formula  symmetry  case  method  remark  me* [m_0]  observed
ordered Hf0.5Zr0.5O2  R-3m, #166  -  rSCAN  -  1.11  -
La2O2Se  P-3m1  -  PBEsol  doubtful  0.84  -
Cu4 S4 Ti1  I-42m, #121  -  PBEsol  -  0.80  -
AlPO4  P3121  on the lattice of FePO4  LDA  -  0.53  -
Al2 N4 Zn1 Zr1  Pm, #6  -  PBEsol  -  0.35  -
α-silicon nitride  -  -0.5% uniaxial strain along [0001]  PW91  -  0.68  Si3N4 (amorphous): electron mass 0.5 m_e (film, approximate value)
KYSn2O6  Amm2  -  r2SCAN  doubtful  0.25  -
Cd1 Ga1 In1 O4  Imma, #74  -2.25% biaxial strain in the (100) plane  LDA  -  0.16  -